First-principles data

[r2SCAN meta-GGA] a-InGaZnO₄ cooled at a rate of 270 × 10¹² K/s, O atom (bonded to 2 Ga and 2 Zn; 3.07 Å from the defect) at an O vacancy holding two H (charge 0; as two H on metals; the missing O was bonded to 3 Zn; nearest metals Zn at 1.6 Å, Zn at 2.1 Å, Zn at 2.3 Å, Zn at 3.1 Å and In at 3.7 Å) (remark: not checked against measurements; a learned potential made the glass; with the core hole its sign may differ): initial-state O 1s binding-energy shift (relative to its element's mean in the defect-free film) = -0.15 eV, initial-state O 1s binding-energy shift (relative to the same atom without the defect) = -0.11 eV
[r2SCAN meta-GGA] Si-terminated C54 TiSi2(010) with 8.0 O atoms per nm², deposited at random and annealed, mean of 2 samples, cut with its top layer 0.72 Å above the next (Ti) layer, 163 Å² surface cell, with a the shortest axis and c the longest (remark: not checked against measurements; the bare face reconstructs in this cell): fraction of reflected electrons that keep their in-plane wavevector = 0.37, fraction of electrons reflected into another band = 0.49
[binary-encounter-Bethe (BEB) theory on Hartree-Fock orbitals with an ωB97M-V threshold] gaseous Mo(cod)(CO)3, name: tricarbonyl(1,5-cyclooctadiene)molybdenum (remark: not checked against measurements; Hartree-Fock's electronic state may differ from DFT's): electron-impact ionization rate coefficient (Maxwellian electrons, kT = 2 eV) = 1.7e-15 m³/s, electron-impact ionization rate coefficient (Maxwellian electrons, kT = 3 eV) = 9.2e-15 m³/s, electron-impact ionization rate coefficient (Maxwellian electrons, kT = 5 eV) = 4.6e-14 m³/s, electron-impact ionization rate coefficient (Maxwellian electrons, kT = 10 eV) = 2.2e-13 m³/s
[r2SCAN with HSE06 band edges] CaF2 (Fm-3m), Sc on Ca's site (remark: less sure for a partly filled d or f shell; a charge may not be stable; the host's gap may be too narrow; this method missed its lab check): transition level above valence band (0/-2) = 9.20 eV, transition level below conduction band (0/-2) = 0.25 eV
[r2SCAN meta-GGA] In-Ga-Zn oxide (amorphous, 1:4:1 metal atomic ratio), O atom (bonded to 2 Ga and 1 Zn; 2.85 Å from the defect) at an O vacancy holding two H (charge 0; as two H on metals; the missing O was bonded to 3 Ga; nearest metals Ga at 1.8 Å, Ga at 2.0 Å, Ga at 2.4 Å, Ga at 2.8 Å and Zn at 3.2 Å) (remark: such values missed their lab check; a learned potential made the glass): quadrupole coupling C_Q of ¹⁷O = 5.07 MHz, field-gradient asymmetry η = 0.42
[rev-vdW-DF2] pristine Ru(0001) slab, band of the skeletal bend at N bonded to two C and two Ru (mixed with the skeletal bend at Ru bonded to N and 9 Ru; the 3rd highest in wavenumber of 3 such; one mode per cell) at the reacting site before the step NMe2* + H* → HNMe2 (earlier: HNMe2 dissociates at a bond to H), cell area 1.0 nm² (remark: not checked against measurements): infrared intensity (per cell, field normal to the surface) = 0.0 km/mol
[r2SCAN ΔSCF on r2SCAN+rVV10 geometries] (2×1)-reconstructed Si(100) surface with each dimer atom capped by one Cl, surface Si atom (bonded to Cl and 2 Si, and to O of the adsorbate; 1.9 Å below the adsorbate-free surface's top heavy atom; one of 2 alike) beside reacted H2O2 (split into H2O (with no bond to the surface) and O (on Si)), surface coverage 0.85 nm⁻² (remark: other products may be lower): core-level Si 2p3/2 binding energy (from the vacuum level of the adsorbate-free surface, calibrated to one measured line) = 106.60 eV, core-level Si 2p3/2 binding-energy shift (relative to the substrate's own line) = 1.67 eV, initial-state part of the Si 2p3/2 shift (relative to the substrate's own line) = 1.04 eV, final-state (screening) part of the Si 2p3/2 shift (relative to the substrate's own line) = 0.63 eV
[r2SCAN on HSE06 geometries] wurtzite GaN (P63mc), interstitial O, charge -1, spin 1/2, about Cs symmetry, nucleus: N with 4 Ga at 1.83 to 2.27 Å and 1 O at 2.10 Å, with the most spin (remark: this charge is never the stable one; in a test radical the isotropic part was over 25% off the all-electron value): isotropic ¹⁴N hyperfine coupling a = 45.7 MHz, axial ¹⁴N hyperfine coupling b (A∥ = a + 2b) = 32.1 MHz